DFT results

compound, theory, remark, result
"melt-quenched amorphous Te-Ge-Sb (20 at.% Ge and 12 at.% Sb, balance Te)", r2SCAN with HSE06's shift, "a learned potential made the glass; this method failed a lab check: Tauc gap, between like materials", calculated Tauc gap energy E_T 0.543 eV
amorphous Ge18Sb18Se64, r2SCAN with HSE06's shift, a learned potential made the glass, n at 1550 nm 2.729
amorphous B55C45 at 2.836 g/cm³, r2SCAN+rVV10, a learned potential made the glass, Young's modulus 457 GPa; average coordination number 4.65; mean nearest-neighbour bond distance 1.649 Å; ΔE_form 0.398 eV/atom; pressure (p) 14 GPa
melt-quenched amorphous ITZO (Zn:Sn:In = 58:26:16), r2SCAN, a learned potential made the glass, static dielectric constant 14.7
melt-quenched amorphous silicon aluminum phosphorus oxide (Si0.52Al0.37P0.11O1.87), r2SCAN, a learned potential made the glass, static dielectric constant 5.11
amorphous Ge29Si18Se53, r2SCAN with HSE06's shift, "a learned potential made the glass; this method failed a lab check: Tauc gap, between like materials", calculated Tauc gap energy E_T 1.42 eV
"melt-quenched amorphous Te-Ge-P-Si (32 at.% Ge, 14 at.% P and 10 at.% Si, balance Te)", r2SCAN with HSE06's shift, "a learned potential made the glass; this method failed a lab check: Tauc gap, between like materials", calculated Tauc gap energy E_T 0.589 eV
"melt-quenched amorphous Ge-Te-Se-Ga (35 at.% Te, 20 at.% Se and 9 at.% Ga, balance Ge)", r2SCAN+rVV10, a learned potential made the glass, mass density ρ_m 5.160 g cm⁻³; Young's modulus 26.7 GPa; average coordination number 2.99; mean nearest-neighbour bond distance 2.603 Å; ΔE_form -0.0995 eV/atom
"melt-quenched amorphous Se-Si-Ge-Sb (24 at.% Si, 15 at.% Ge and 10 at.% Sb, balance Se)", r2SCAN+rVV10, a learned potential made the glass, mass density ρ_m 4.044 g cm⁻³; Young's modulus 23.2 GPa; average coordination number 2.89; mean nearest-neighbour bond distance 2.414 Å; ΔE_form -0.223 eV/atom
"melt-quenched amorphous B0.197C0.803:H (24 at.% H, density 2.814 g/cm³)", r2SCAN+rVV10, a learned potential made the glass, Young's modulus 529 GPa; average coordination number 3.94; mean nearest-neighbour bond distance 1.539 Å; ΔE_form 0.409 eV/atom; pressure (p) 32 GPa
"melt-quenched amorphous SiYBON (25.1 at.% Si, 9 at.% Y, 3.4 at.% B, 50 at.% O and 12.5 at.% N)", r2SCAN+rVV10, a learned potential made the glass, mass density ρ_m 3.244 g cm⁻³; Young's modulus 99.1 GPa; average cation coordination number 4.45; mean nearest-neighbour bond distance 1.867 Å; ΔE_form -2.70 eV/atom
amorphous Sn40Ga23In19Zr18 oxide, r2SCAN with HSE06's shift, a learned potential made the glass, n at 633 nm 2.032
melt-quenched amorphous silicon calcium oxide (Si0.72Ca0.28O1.72), r2SCAN+rVV10, a learned potential made the glass, mass density ρ_m 2.594 g cm⁻³; Young's modulus 66.5 GPa; average cation coordination number 4.57; mean nearest-neighbour bond distance 1.912 Å; ΔE_form -3.09 eV/atom
amorphous Al58La42 oxynitride with 47% N, r2SCAN+rVV10, a learned potential made the glass, mass density ρ_m 4.811 g cm⁻³; Young's modulus 109 GPa; average cation coordination number 4.95; mean nearest-neighbour bond distance 2.198 Å; ΔE_form -2.45 eV/atom
"melt-quenched amorphous Te-Ge-Sb (22 at.% Ge and 6 at.% Sb, balance Te)", a learned potential, -, ρ_mass 5.455 g cm⁻³; atomic density (N) 28.53 atoms/nm³; average coordination number 2.715
"melt-quenched amorphous Se-Ge-Si (39 at.% Ge and 17 at.% Si, balance Se)", r2SCAN, a learned potential made the glass, static dielectric constant 15.3
"melt-quenched amorphous Te-Se-Ge-As (29 at.% Se, 25 at.% Ge and 11 at.% As, balance Te)", r2SCAN+rVV10, a learned potential made the glass, mass density ρ_m 4.905 g cm⁻³; Young's modulus 18.5 GPa; average coordination number 2.63; mean nearest-neighbour bond distance 2.531 Å; ΔE_form -0.0372 eV/atom
"melt-quenched amorphous Sb-Se-Ge-Te (34 at.% Se, 25 at.% Ge and 7 at.% Te, balance Sb)", r2SCAN with HSE06's shift, a learned potential made the glass, n at 1550 nm 4.400
melt-quenched amorphous Ti-Ge-Zr-O (cation ratio Ti:Ge:Zr = 62:27:11), r2SCAN with HSE06's shift, a learned potential made the glass, calculated Tauc gap energy E_T 4.14 eV; n at 633 nm 2.216
melt-quenched amorphous titanium tantalum oxide (Ti0.85Ta0.15O2.075), r2SCAN, a learned potential made the glass, static dielectric constant 32.4
amorphous Sb38Ge5Se57, r2SCAN with HSE06's shift, "a learned potential made the glass; this method failed a lab check: Tauc gap, between like materials", calculated Tauc gap energy E_T 1.25 eV
melt-quenched amorphous Hf-Zr-Si-O (cation ratio Hf:Zr:Si = 61:24:15), r2SCAN with HSE06's shift, a learned potential made the glass, calculated Tauc gap energy E_T 5.42 eV; n at 633 nm 2.051
melt-quenched amorphous silicon aluminum oxide (Si0.88Al0.12O1.94), r2SCAN, a learned potential made the glass, static dielectric constant 4.01
melt-quenched amorphous SiN0.316 (density 2.615 g/cm³), r2SCAN with HSE06's shift, a learned potential made the glass; this method failed a lab check: refractive index, n at 633 nm 3.532
"melt-quenched amorphous Te-Ga-Ge-Se (30 at.% Ga, 8 at.% Ge and 8 at.% Se, balance Te)", r2SCAN with HSE06's shift, a learned potential made the glass, n at 1550 nm 3.673
melt-quenched amorphous silicon strontium titanium oxide (Si0.7Sr0.15Ti0.15O1.85), r2SCAN, a learned potential made the glass, static dielectric constant 6.96
melt-quenched amorphous aluminum hafnium tantalum oxide (Al0.54Hf0.41Ta0.05O1.755), r2SCAN+rVV10, a learned potential made the glass, mass density ρ_m 6.475 g cm⁻³; Young's modulus 145 GPa; average cation coordination number 5.34; mean nearest-neighbour bond distance 1.956 Å; ΔE_form -3.42 eV/atom
melt-quenched amorphous silicon boron lanthanum oxide (Si0.54B0.35La0.11O1.77), r2SCAN with HSE06's shift, a learned potential made the glass, n at 633 nm 1.534
amorphous Hf57La37Zr6 oxide, r2SCAN with HSE06's shift, a learned potential made the glass, calculated Tauc gap energy E_T 5.39 eV; n at 633 nm 2.071
melt-quenched amorphous tin indium zinc hafnium oxide (Sn0.55In0.23Zn0.13Hf0.09O1.755), r2SCAN+rVV10, a learned potential made the glass, mass density ρ_m 6.736 g cm⁻³; Young's modulus 114 GPa; average cation coordination number 5.66; mean nearest-neighbour bond distance 2.085 Å; ΔE_form -1.92 eV/atom
melt-quenched amorphous silicon lanthanum yttrium oxide (Si0.51La0.31Y0.18O1.755), r2SCAN, a learned potential made the glass, calculated gap with tail states 4.42 eV
melt-quenched amorphous lanthanum strontium zirconium titanium oxide (La0.56Sr0.19Zr0.17Ti0.08O1.53), r2SCAN+rVV10, a learned potential made the glass, mass density ρ_m 5.644 g cm⁻³; Young's modulus 80.1 GPa; average cation coordination number 6.32; mean nearest-neighbour bond distance 2.389 Å; ΔE_form -3.57 eV/atom